Calculated properties

Formula	Space group	Functional	W–neighbour distance averaged over the 4 closest atoms [Å]	Mo–neighbour distance averaged over the 4 closest atoms [Å]
MoWSi$_{3}$C$_{5}$	Cm	DFT (r2SCAN)	2.054	2.067